HSE06 predicts that Bi$_{3}$LaTeO$_{8}$ (Cm, #8) has a calculated bandgap energy of 2.48 eV.
r2SCAN predicts that the (001) surface of Na2BiSbO6 (P21/c) (remark: may be polar) has an E$_{surf}$ of 1.23 J/m^2.
r2SCAN predicts that the (010) surface of LaCrB4 (Pbam) has an E$_{surf}$ of 2.16 J/m^2.
r2SCAN predicts that cesium titanium tantalum sulfide (CsTi$_{2}$TaS$_{6}$) (P$\bar{6}$c2, #188) has a formation energy of -1.53 eV/atom.
r2SCAN predicts that MgGdBO$_{4}$ (Pnma, #62) has a formation energy of -3.16 eV/atom.
optB88-vdW gives tantalum sulfide (Ta$_{5}$S$_{2}$) (I4/mmm, #139) a volume per atom of 17.4 Å³ per atom.
r2SCAN predicts that the (0001) face of TiPtGa intermetallic (P6$_{3}$/mmc, #194) has a r²SCAN adsorption energy E$_{ads}$ of molecularly adsorbed CH$_{4}$ of -0.21 eV.
r²SCAN+U ΔSCF, scaled to measurement gives Lu2Si2O7 (P43212) an est. first 4f-to-5d transition energy of Ce(III) in absorption of 3.54 eV.